Simulation summary

PbSi2N4 (Pm) | DFT-PBEsol | crystallographic density D_x 6.230 g/cc | mean nearest-neighbour distance 1.830 angstrom | lattice constant a 7.611 angstrom | unit-cell edge length b 3.091 angstrom | cell length c 8.059 angstrom | ∠(a, c) of the conventional cell 116.1 °